Calculations on C on O's site in Li2GeO3 (Cmc21) (site 4a at 0 0.37 0.86) with r2SCAN with HSE06 band edges (remark: further charges may be stable) yield a photoluminescence linewidth at 300 K for recombination of a valence-band hole with the defect in charge state -1 of 0.64 eV.